Calculated properties

Calculations on an interstitial phosphorus atom in ordered Hf0.5Zr0.5O2 in P2_1 (an ordered alloy) with r2SCAN (remark: the guest may have taken a host atom's site) yield a nearest-neighbour P–Hf distance, charge state -3 of 2.37 Å.

With RPBE + transition-state theory with r2SCAN vibrations, we obtain for a silicon vacancy in niobium disilicide (NbSi2) in P6_222 (remark: the same calculation in r2SCAN missed its lab check on diffusion in compounds) a lg D of the defect itself, ⊥ c, 300 °C, D in cm² s⁻¹ of -6.7.

With optB88-vdW//rev-vdW-DF2, we obtain for Al(hfac) adsorbed on Rh(111) (hfac: hexafluoroacetylacetonate) (remark: the same calculation in rev-vdW-DF2 missed its lab check) a formation energy relative to Al(s), H2O(g), CH4(g), HF(g) and H2(g) of 5.54 eV.

With ωB97M-V/SMD//B3LYP-D4 with no outer waters, we obtain for [Zn(C6H5N3)(H2O)5]2+ in water (octahedral, singlet, ligand bound by 1 ring N, protonated at ring N; ligand, in any protonation state: benzotriazole) a HOMO energy of -9.336 eV, a LUMO eigenvalue (state may have diffuse character) of 0.185 eV, a continuum solvation free energy ΔG_solv of -810.6 kJ/mol and a dipole moment μ about the centre of mass of 12.23 D.

With LAK on r2SCAN geometries, we obtain for an O atom (bonded to 1 In and 2 Ga; 2.88 Å from the defect) at interstitial H (charge +1; as a hydroxyl; nearest metals Ga at 2.4 Å, In at 2.6 Å, Ga at 2.9 Å, In at 3.0 Å and In at 3.2 Å) in amorphous oxide of In and Ga in the atomic ratio 1:1 (remark: such values missed their lab check; a learned potential made the glass) an oxygen-17 quadrupolar coupling C_Q of 4.90 MHz.

Calculations on 4H-SiC(0001), with one H on each top Si atom, after adsorbing 4.1 HCl per nm² (0.98 nm² cell) with r2SCAN+rVV10 (remark: a rebuilt layer, which a real surface needn't reach; from a provisional projection; on the hexagonally stacked one of this polytype's two terraces) yield an ICOHP before modification, averaged over the intact back bonds between Si and lifted surface C bound to 2 added H of -7.02 eV and an average ICOHP of the intact C–Si back bonds after modification for a lifted surface C atom bonded to 2 added H of -7.09 eV.

Calculations on SiHCl3 adsorbed on Si(100)-(2×1), with one Cl on each dimer atom (coverage 0.85 per nm², intact) with ωB97M-V//r2SCAN+rVV10 (remark: not checked against measurements) yield an Ead (negative values indicate attraction to the surface) of -0.31 eV.

With r2SCAN+rVV10, we obtain for α-PbO2-type TiO2 with 1 Sn for Ti in 8 formula units (stress-free) (remark: this method missed its lab check; these methods wrongly put other TiO2 phases below rutile; the α-PbO2-type cell's phonons weren't tested) a relative phase energy E − E(rutile) of -32.7 meV per formula unit.

Calculations on the recoil ejection of Al from the surface of clean (100)-oriented aluminum surface (kick along the outward normal to the Al atom, which has 8 Al-Al bonds to the surface and is outermost, 1.27 nm² cell at 0 K, one trajectory after a recoil of 4.473 eV) with r2SCAN molecular dynamics yield an upward displacement of the Al atom at 9.34 fs of 0.52 Å, an upward displacement of the Al atom at 19.43 fs of 1.06 Å, an upward displacement of the Al atom at 28.42 fs of 1.51 Å, an upward displacement of the Al atom at 40.16 fs of 2.04 Å, an upward displacement of the Al atom at 53.35 fs of 2.58 Å and an upward displacement of the Al atom at 65.9 fs of 3.02 Å.

With one-shot HSE06 on r2SCAN+rVV10 orbitals and geometries, we obtain for a slab model of the antipolar orthorhombic Pbca HfO2 (010) surface (free-standing, 6 cation layers) (indexed on a 10.0 × 5.2 × 5.0 Å cell, with 2 H2O taken up on each face per 50 Å² cell) (remark: not checked against measurements) a ΔE vs. bulk m-phase (P21/c) and free H2O at 0 K of 167.0 meV per cation and a total energy of the corresponding bulk phase relative to the bulk m-phase (P21/c) of 56.9 meV per cation.

Calculations on H interstitial in low-density amorphous InGaZnO4 (5.24 g/cm³) (168-atom sample no. 5) with DD-PBE0 + transition-state theory with r2SCAN prefactors (remark: a learned potential made the glass; the activation energy is too high, to judge by measurements) yield an activation energy for defect diffusion (charge +1, 100–400 °C) of 1.13 eV and a log10 of the diffusion pre-exponential factor D0 in cm²/s, charge state +1, 100 to 400 °C of -1.7.

Calculations on gaseous GeCl2I2 (name: dichlorodiiodogermane) with ωB97M-V//ωB97X-D3(BJ) yield an energy change on structural relaxation of the cation after vertical ionization of -0.52 eV and an E(anion, optimized) − E(anion, neutral geometry) of -1.07 eV.

With RPBE//rev-vdW-DF2, we obtain for the conversion of an adsorbed C6 ring into an adsorbed C6 chain on Ir(111) (chain-C6: a chain of bare carbon atoms, ring-C6: a ring of bare carbon atoms) an Ea from the adsorbed reactant of 1.44 eV.

With PBE0-D3(BJ)//ωB97X-D3(BJ), we obtain for the gas-phase dissociative ionization e⁻ + NEt → C2H5⁺ + N + 2 e⁻ (parent molecule: ethylnitrene) (remark: not checked against measurements) a thermodynamic energy threshold E_thr at 0 K of 11.42 eV.

With LAK on r2SCAN geometries, we obtain for GaAs (F-43m) with Ge on 3.7% of the As sites (8.1×10²⁰ cm⁻³) (periodic array of neutral dopants, at the undoped r2SCAN lattice, no spin-orbit coupling) (remark: the same calculation in HSE06 missed its lab check) a blue shift of the absorption edge of 0.346 eV, an optical effective mass of holes m*_opt of 0.430 m_0 and an unscreened plasma frequency of 1.62 eV.

Calculations on the reaction Ni(iPr-dad)* → Ni(CH3CH(CH3)NCHCHNC(CH3)CH3)* + H* on Ni(111) (iPr-dad: 1,4-diisopropyl-1,4-diazabutadiene) with rev-vdW-DF2 yield a d(C–H) at the transition state for the bond being cleaved of 1.60 Å, an absolute value of the transition-state imaginary frequency, frozen slab of 911 cm^-1, a transition-state net Bader charge of the adsorbate of -0.16 e and an E_ZPE(TS) − E_ZPE(IS) of -0.20 eV.

Calculations on the elementary step CH2CHCH2* + O* → CH2CCH2* + OH* on Cu(111) with rev-vdW-DF2 (remark: not checked against measurements) yield a surface reaction energy ΔE, each adsorbate in its own cell of 0.37 eV.

Calculations on an interstitial oxygen atom in zinc-blende Ge0.5Si0.5 in F-43m (ordered model, neutral) with r2SCAN (remark: rough, as an atom is too loosely held to be harmonic) yield a minimum principal value of the onsite force-constant tensor Φii of the oxygen atom of 0.8 eV/Å², an on-site force constant of O along the intermediate principal axis of 3.9 eV/Å² and an on-site force constant of O along the stiffest direction of 53.3 eV/Å².

Calculations on Ru at the coincidence interface of Cu(111) with cubic (3C) SiC(111) terminated by Si (substituting for Cu 1.2 Å from the interface plane, one solute atom per 0.72 nm², matched at 13:9 surface cells, rotated by 13.9°, SiC strained by -1.4% and -1.4%) with r2SCAN (remark: not checked against measurements; an idealized interface, with no sites tried inside the SiC) yield an energy change on moving the solute from a substitutional site in bulk Cu to the segregation site of -0.22 eV.

With transition-state theory on rev-vdW-DF2//r2SCAN+rVV10, we obtain for Mo(CO)6 adsorbed on a full inhibitor layer of 2,2,6,6-tetramethyl-3,5-heptanedione (enol) (bound by Hthd + OH* → C11H19O2* + H2O; 1.8 per nm²), less one molecule per cell, on amorphous Al2O3 with 7.2 OH per nm² (1.11 nm² cell, gas at 10 Pa) (remark: not checked against measurements; one patch of a glass that a learned potential made; the slab has a lower form; with estimated vibrations) a log10 θeq of the intact molecule at 250 °C, neglecting reactions of -8.0.

Calculations on Ru(dmbd)(CO)3 adsorbed on Al-terminated RuAl(100) (dmbd: 2,3-dimethylbutadiene) with optB88-vdW//rev-vdW-DF2 (remark: the same calculation in rev-vdW-DF2 missed its lab check on binding energies) yield a ΔG_ads (harmonic approximation, 200 °C, 10 Pa) of 0.09 eV, a ΔG_ads (harmonic approximation, 300 °C, 10 Pa) of 0.41 eV and a ΔG_ads (harmonic approximation, 400 °C, 10 Pa) of 0.73 eV.

With harmonic transition-state theory on optB88-vdW//rev-vdW-DF2, we obtain for the reaction Ti(NH3)I3* → Ti(NH3)I2* + I* on N/Ti-terminated TiN(100) (remark: the same calculation in rev-vdW-DF2 missed its lab check on barriers) a 200 °C forward rate constant, log10(k/s⁻¹) of 7.3, a 300 °C forward rate constant, log10(k/s⁻¹) of 8.4, a 400 °C forward rate constant, log10(k/s⁻¹) of 9.1 and a base-10 logarithm of the per-site reverse rate constant in s⁻¹ at 300 °C and unit coverages of 12.3.

Calculations on a zinc-for-gallium substitution in wurtzite gallium(III) nitride (charge 0, spin 1/2, about Cs symmetry, nucleus: N with 3 Ga at 1.94 to 1.95 Å and 1 Zn at 2.15 Å, with the most spin) with DD-PBE0 on HSE06 geometries yield a ¹⁴N isotropic hyperfine coupling constant of 14.5 MHz, a nitrogen-14 anisotropic hyperfine parameter (A∥ − a)/2 of 18.6 MHz, a ¹⁴N nuclear quadrupole coupling constant of 2.31 MHz and a Voronoi atomic spin population ρ of 0.379 electrons.

With r2SCAN-D4//ωB97X-D3(BJ), we obtain for gaseous ZnF2 (name: zinc difluoride) (remark: this method's mean absolute error is over its lab check's limit) an ionization energy without geometry relaxation of 12.83 eV.

With ωB97M-V without VV10//ωB97X-D3(BJ), we obtain for gaseous Co(EtCp)2 (name: bis(ethylcyclopentadienyl)cobalt) a permanent dipole moment (PDM) of 0.52 D.

With HSE06, we obtain for wurtzite Ga0.75Sc0.25N containing 16.7 at.% lanthanum relative to total cations (stress-free, one quasi-random Ga28Sc12La8N48 cell, single domain) (remark: not checked against measurements) an elastic constant C11 of 215 GPa, an elastic constant C12 of 120 GPa, an elastic constant C13 of 110 GPa, an elastic constant C33 of 210 GPa and an elastic constant C44 of 60 GPa.

Calculations on an O atom (bonded to 1 In and 2 Ga; 2.71 Å from the defect) at interstitial H (charge +1; as a hydroxyl; nearest metals Ga at 2.3 Å, Ga at 2.4 Å, Ga at 2.5 Å, Ga at 2.8 Å and Ga at 3.4 Å) in amorphous In-Ga oxide (In:Ga = 1:5) with LAK on r2SCAN geometries (remark: such values missed their lab check; a learned potential made the glass; includes a lasting rearrangement of the glass) yield an oxygen-17 quadrupolar coupling C_Q of 4.37 MHz.

Calculations on the reaction N-H* + Hf(NMe2)4 → N-Hf(NMe2)3* + HNMe2 (Hf(NMe2)4 = tetrakis(dimethylamido)hafnium) at a full inhibitor layer of pivalic acid (bound by tBuCOOH + NH2* → C5H9O2* + NH3; 3.4 per nm²), less one molecule per cell, on amorphous Si3N4 with 4.3 NH2 and 4.3 NH per nm² (1.16 nm² cell, gas at 10 Pa) with transition-state theory on HSE06-D3(BJ)//r2SCAN+rVV10 (remark: not checked against measurements; its edge-sharing tetrahedra may be unusually reactive; one patch of a glass that a learned potential made; the slab has a lower form; with estimated vibrations) yield a log₁₀ of the net reaction rate per surface site (s⁻¹) at 150 °C, side reactions ignored of -28.9, a log₁₀ of the net reaction rate per surface site (s⁻¹) at 250 °C, side reactions ignored of -24.6 and a log₁₀ of the net reaction rate per surface site (s⁻¹) at 350 °C, side reactions ignored of -21.7.

With harmonic transition-state theory on r2SCAN+rVV10//rev-vdW-DF2, we obtain for the reaction Mo(N(CH3)2)2(NH2)* → Mo(HN(CH3)2)(N(CH3)2)(NH)* on Mo/N-terminated β-Mo2N(001) (remark: the same calculation in rev-vdW-DF2 missed its lab check on barriers) a 200 °C forward rate constant, log10(k/s⁻¹) of 1.9, a 300 °C forward rate constant, log10(k/s⁻¹) of 3.8, a 400 °C forward rate constant, log10(k/s⁻¹) of 5.1 and a log10 kb(300 °C) in s⁻¹, backward reaction of 5.8.

With r2SCAN+rVV10, we obtain for the 180° domain boundary on (11-20) in wurtzite Al0.583Mg0.208Zr0.208N (the armchair inversion boundary, one random arrangement of 240 sites) an a (single domain) of 3.285 Å and a unit-cell edge c of a single domain of 5.023 Å.

With PBEsol ΔSCF on r2SCAN geometries, we obtain for interstitial N in wurtzite AlN in P63mc (charge -1, atom: N with 1 N at 1.51 Å and 4 Al at 1.75 to 2.03 Å, part of the defect) (remark: such values missed their lab check) a N 1s binding energy shift with respect to the pristine bulk of -0.39 eV.

Calculations on the aqueous conversion of [Fe(C4H4O5)(H2O)4]⁺ (octahedral, sextet, ligand bound by 1 alcohol O and 1 carboxyl O, protonated at carboxyl O) to [Fe(C4H5O5)(OH)(H2O)3]⁺ (octahedral, sextet, ligand bound by 1 alcohol OH and 1 carboxyl O, protonated at carboxyl O and coordinated alcohol O) (balanced by liquid water; ligand, in any protonation state: L-malate) with LC-ωPBE-D3(BJ)/SMD//B3LYP-D4 with no outer waters (remark: not checked against measurements) yield a ΔG° at 25 °C of 14.3 kJ/mol.